DFT results

r2SCAN+SOC predicts that trigonal Ru2PbS6 (P-31m) (under an applied pressure of 4 GPa) has a volume per atom of 18.1 Å^3/atom.
DFT-PBEsol predicts that orthorhombic Cu4LiNi7 (Pmm2) has an E_f of 0.01 eV per atom.